First-principles data

* Ga3As2Sb [No. 146], neutral Sb interstitial (Sb_i), 24 atoms per supercell: HSE theoretical highest occupied to lowest unoccupied eigenvalue gap 0.000 eV
* trigonal Se, Al substitutional (Al_Se), with 3.7% aluminum: LDA theoretical highest occupied to lowest unoccupied eigenvalue gap 0.000 eV
* ordered Sn0.125Ge0.75Si0.125 [No. 82], Ga-on-Ge substitution (Ga_Ge) (site 3 of 3), 1 in every 24 substituted: optB88-vdW theoretical highest occupied to lowest unoccupied eigenvalue gap 0.000 eV
* Pd2BaS4 [No. 11], I-on-S substitution (I_S) (next to 1 S), 1 in every 16 substituted: vdW-DF2 theoretical highest occupied to lowest unoccupied eigenvalue gap 0.000 eV
* AsOF [P21/c], Mg substituting for As, 1 in 8: GW (G₀W₀@r²SCAN) theoretical highest occupied to lowest unoccupied eigenvalue gap 3.227 eV
* sulphotsumoite (Bi3Te2S), Sb-on-Bi substitution (Sb_Bi) (next to 6 Te), 1 in every 18 substituted: HSE06+D3(BJ) theoretical highest occupied to lowest unoccupied eigenvalue gap 0.080 eV
* AlIn4AsSb4 [No. 1], Pb-on-In substitution (Pb_In) (site 4 of 4), 1 in every 12 substituted: HSE theoretical highest occupied to lowest unoccupied eigenvalue gap 0.000 eV
* ZrTe5 [No. 63]: HSE06+D3(BJ) theoretical highest occupied to lowest unoccupied eigenvalue gap 0.186 eV
* AlIn2As2Sb [No. 1], neutral As vacancy (V_As) (site 3 of 4), 24 atoms per supercell: vdW-DF3-opt2 theoretical highest occupied to lowest unoccupied eigenvalue gap 0.000 eV
* stannite-type ZnCu2GeTe4: HSE theoretical highest occupied to lowest unoccupied eigenvalue gap 0.402 eV
* TaIrZn2 [I-4m2], neutral Ir-on-Zn antisite (site 2 of 2), 32-atom cell: r²SCAN theoretical highest occupied to lowest unoccupied eigenvalue gap 0.000 eV
* ordered MgSe0.5Te0.5 [No. 123], Sb-on-Se substitution (Sb_Se), with 25% antimony: HSE theoretical highest occupied to lowest unoccupied eigenvalue gap 0.000 eV
* Hf3TiS2Se6 [C2/m], neutral Hf vacancy (next to 4 S and 2 Se), 36-atom cell: LDA theoretical highest occupied to lowest unoccupied eigenvalue gap 0.000 eV
* AlTi3 [No. 194], In-on-Ti substitution (In_Ti), 1 in every 18 substituted: HSE theoretical highest occupied to lowest unoccupied eigenvalue gap 0.000 eV
* ZnCd3S2Se2 [No. 156], Bi-on-Se substitution (Bi_Se) (next to 4 Cd), 1 in every 8 substituted: r²SCAN (remark: doubtful: the moment doesn't fit the electron count, so bands are partly filled on this k-mesh) theoretical highest occupied to lowest unoccupied eigenvalue gap 0.000 eV
* ordered Sn0.25Si0.25Ge0.5 [No. 115], neutral Sn vacancy (V_Sn), 32 atoms per supercell: vdW-DF-C09 theoretical highest occupied to lowest unoccupied eigenvalue gap 0.000 eV
* Si2C3 [No. 8], neutral C vacancy (V_C) (site 3 of 6), 50 atoms per supercell: vdW-DF3-opt1 theoretical highest occupied to lowest unoccupied eigenvalue gap 0.090 eV
* Sn2CaO3 [No. 62], N-on-O substitution (N_O) (site 2 of 2), with 4.17% nitrogen: GW (G₀W₀@r²SCAN) theoretical highest occupied to lowest unoccupied eigenvalue gap 1.211 eV
* Zn3CdMg3O7 [No. 8], neutral Mg vacancy (V_Mg) (site 1 of 3), 28 atoms per supercell: HSEsol theoretical highest occupied to lowest unoccupied eigenvalue gap 0.884 eV, largest atomic spin magnetic moment 0.452 Bohr magnetons
* As14Au2Te19 [No. 1], middle pair: rVV10 theoretical highest occupied to lowest unoccupied eigenvalue gap 0.000 eV
* ZnHg5SeTe5 [No. 1], neutral Zn interstitial (Zn_i), 36 atoms per supercell: HSE theoretical highest occupied to lowest unoccupied eigenvalue gap 0.000 eV
* Sn5Ge3Si4 [No. 156]: r²SCAN+D3(BJ) theoretical highest occupied to lowest unoccupied eigenvalue gap 0.000 eV
* Al2Ta3C [No. 213], Tl-on-Al substitution (Tl_Al), 1 in every 16 substituted: HSE theoretical highest occupied to lowest unoccupied eigenvalue gap 0.000 eV
* CoU [No. 199], Pt-on-Co substitution (Pt_Co), 1 in every 16 substituted: BEEF-vdW theoretical highest occupied to lowest unoccupied eigenvalue gap 0.000 eV